Computed values

When hcp Au (+1.8% shear strain between [1-100] and [0001]) is calculated with PBE, the lowest optical phonon frequency at Γ (imaginary shown as negative) is 33.72 1/cm.
When SnSi3 (space group P-4m2, No. 115) (+3% biaxial strain in the (001) plane) is calculated with LDA, the lowest optical phonon frequency at Γ (imaginary shown as negative) is 96.21 1/cm.
When Sr2ZrNbO6 (space group P4/mmm) is calculated with SevenNet-0 (machine-learned potential), the lowest optical phonon frequency at Γ (imaginary shown as negative) is -127.2 1/cm.
When InBNP (space group R3m) is calculated with PBE+D3(BJ), the lowest optical phonon frequency at Γ (imaginary shown as negative) is 140.2 1/cm.
We ran PBEsol on wurtzite ZnSe (space group P63mc) (+1% biaxial strain in the (0001) plane) and found that its lowest optical phonon frequency at Γ (imaginary shown as negative) is 52.42 1/cm.
We ran PET-OMat-S (machine-learned potential) on ZnHg2Te3 (space group C2, No. 5) (-1% biaxial strain in the (100) plane) and found that its lowest optical phonon frequency at Γ (imaginary shown as negative) is 26.00 1/cm.
We ran RPBE on GaSb (space group I-4m2) (-2.25% uniaxial strain along [110], other dimensions held) and found that its lowest optical phonon frequency at Γ (imaginary shown as negative) is 55.98 1/cm.
When TiMoCN (space group R3m) is calculated with PET-MAD-S 1.6 (machine-learned potential), the lowest optical phonon frequency at Γ (imaginary shown as negative) is 155.9 1/cm.